DFT results

With HSE06 on r2SCAN geometries, we obtain for an O atom (bonded to 3 Ga; 3.27 Å from the defect) at an O vacancy holding one H (charge +1; as H on metal; the missing O was bonded to 3 Ga; nearest metals Ga at 1.6 Å, Ga at 1.9 Å, Ga at 3.0 Å, Ga at 3.2 Å and Ga at 3.6 Å) in amorphous ternary oxide containing gallium and zinc in a mole ratio of 5 to 1 (remark: such values missed their lab check; a learned potential made the glass; includes a lasting rearrangement of the glass) a ¹⁷O quadrupole coupling constant (C_Q) of 5.43 MHz.
With LAK on r2SCAN geometries, we obtain for the 3C polytype of SiC (F-43m) with oxygen substituting for 3.12% of the carbon at a dopant density of 1.5×10²¹ cm⁻³ (ordered neutral dopants, r2SCAN lattice parameters of the pristine host, site symmetry 3m, spin-orbit coupling neglected) (remark: not checked against measurements; another form is close in energy, and other methods may prefer it) a valence-band shift ΔEv relative to the undoped crystal, aligned at the host cores of -0.126 eV, a fraction of spectral weight preserved at the valence band edge of 95 %, an O character of the VBM of 0.9 %, a ΔEC on doping (host-core aligned) of -0.176 eV, a remaining spectral weight at the bottom of the conduction band of 96 % and a CBM weight on O of 1.5 %.
Calculations on Gd on C's site in 4H-SiC (P63mc) (4H polytype, quasi-cubic (k) C site, charge +2, 1 unpaired electron, Gd relaxed off the site, no free-carrier scattering, 1e20 defects/cm³, averaged over directions) with r2SCAN + T-matrix and Boltzmann transport (remark: this method missed its lab check on dopants that give free carriers; leaves out scattering by the defect's spin or reorientation; may not be converged in the phonon mesh) yield a phonon thermal conductivity at room temperature with the defect's mass mismatch but unchanged force constants of 141 W/m-K.
With DD-PBE0 on HSE06 geometries, we obtain for Cd on C's site in C (Fd-3m) (charge 0, spin 1, about C3v symmetry, nucleus: C with 4 C at 1.52 to 1.54 Å, 3.68 Å from the atom with the most spin, mean of 6 alike) a carbon-13 contact hyperfine coupling of 3.28 MHz, an anisotropic ¹³C HFC A_aniso (A∥ = A_iso + 2A_aniso) of 0.76 MHz and a Voronoi atomic spin population ρ of 0.009 electrons.
With HSE06 ΔSCF on r2SCAN geometries, we obtain for an In atom (with a share of the trapped electrons; neighbours O at 2.12, 2.17 and 2.33 Å; nearest metal Zn at 2.62 Å; 2.9 Å from the defect) at interstitial H (charge -1; as a hydroxyl; nearest metals Zn at 2.5 Å, Ga at 2.7 Å, In at 2.7 Å, Zn at 2.7 Å and In at 2.9 Å) in amorphous phase of In-Ga-Zn-O with 3:1:1 cation stoichiometry (remark: not checked against measurements; a learned potential made the glass; it may ionize in a larger cell; metals trap two of the electrons, and in HSE06 such forms are almost never as stable as charge +1; without the cell's charged background, about 0.2 eV higher per unit of positive charge) an In 3d core-level binding energy shift relative to the In average in the defect-free film of -0.68 eV.
Calculations on an O atom (bonded to 3 In; 2.61 Å from the defect) at two interstitial H from a split H2 (charge 0; as one H on metal and a hydroxyl; the metals nearest to either H are In at 1.8 Å, Zn at 2.3 Å, In at 2.6 Å, In at 2.8 Å and In at 3.2 Å) in amorphous ternary oxide containing indium and zinc in a mole ratio of 5 to 1 with LAK on r2SCAN geometries (remark: such values missed their lab check; a learned potential made the glass) yield a ¹⁷O quadrupole coupling constant (C_Q) of 4.19 MHz.
With r²SCAN, we obtain for interstitial O next to Ta replacing Hf in ordered Hf0.5Zr0.5O2 (Pc) (polar orthorhombic phase, alternating Hf/Zr (001) layers, charge state -1) (remark: such values missed their lab check, which had only other elements; the frozen core may make Hf's shifts 10 to 20% too large) an initial-state Hf 4f core-level shift ΔEB with respect to the perfect crystal for the atom at 3.8 Å from the defect centre of -0.26 eV and an initial-state Hf 4f core-level shift ΔEB with respect to the perfect crystal for the atom at 5.1 Å from the defect centre of -0.02 eV.
With LAK on r2SCAN geometries, we obtain for heavily doped GaAs (F-43m) with 1.56% substitution of Ga by Hf ([Hf] = 3.4×10²⁰ cm⁻³) (periodically repeated neutral dopants, lattice constants fixed at the undoped r2SCAN values, no SOC) (remark: not checked against measurements) a mean position of the majority-spin Hf d resonance in the conduction band with respect to the valence band top of 1.51 eV, a low-energy edge of the majority-spin hafnium d level in the conduction band, referenced to the valence band top of 1.38 eV, a top of the majority-spin Hf d level in the conduction band above the valence band edge of 1.61 eV, a percent occupancy of the majority-spin Hf d resonant level in the conduction band of 47 % and a PDOS weight on Hf of the majority-spin Hf-d conduction-band level of 63 %.